DFT results

Formula, Space group, Case, Theory, Remark, Result, lab value
B2 CoFe, Pm-3m, at 7.5 GPa, DFT-PBE, doubtful, mean carrier speed at the Fermi energy 3.396 10⁵ m/s, -
ordered Sc0.75Ga0.25N, No. 6, in the In3GaN4 lattice, PET-MAD-S 1.6 (machine-learned potential), -, frequency of the lowest Γ-point optical mode (negative values denote imaginary frequencies) 137.8 1/cm, -
MnSe, No. 129, -, rev-vdW-DF2, -, "theoretical density 6.030 g/cc; mean nearest-neighbour (NN) spacing 2.374 Å; a-axis length 3.564 Å; c-axis lattice parameter 5.807 Å; ⟨d_NN⟩ (Mn site, 8-fold coordination) 2.447 Å", "MnSe (cubic, Fm-3m): density 5.35 g/cm³"
diamond (C), -, biaxially strained by +2.4% in the (001) plane, GW (G₀W₀@PBE), -, computed bandgap 4.62 eV, "unstrained C (diamond, Fd-3m): band gap 5.45 eV"
ordered Mo0.25W0.75Se1.5Te0.5, -, "two-dimensional structure, uniaxial strain of +2% in the sheet plane, transverse to the shortest primitive vector, no Poisson relaxation", PET-OMAD-S (machine-learned potential), -, elastic strain energy 4.077 meV per atom; uniaxial stress as force per unit width (positive for tension) 2.083 N/m, -
WTa, No. 166, -, DFT (LDA), -, density of states within about 0.2 eV of the Fermi energy 1.120 states/eV per atom; mean carrier speed at the Fermi energy 5.067 10⁵ m/s, -
VMoS3Se, No. 156, uniaxially strained by -0.75% along [1-100], vdW-DF2, -, net spin moment 0.14 μB per atom, -
NbScO4, No. 65, biaxially strained by +1.2% in the (010) plane, MACE-MPA-0 (machine-learned potential), -, average volume per atom 12.5 A^3/atom, -
RuTaBa2O6, No. 123, uniaxially strained by -2% along [100], DFT-r2SCAN, -, net spin moment 0.11 μB per atom, -
PtO2, -, two-dimensional structure, PW91, -, electron affinity 5.57 eV, -
hexagonal AlPdY, -, -, DFT-r2SCAN, -, computed bandgap 0.00 eV, -
Re6CdGeC2, P4/mmm, -, PET-OMat-S (machine-learned potential), -, frequency of the lowest Γ-point optical mode (negative values denote imaginary frequencies) -113.1 1/cm, -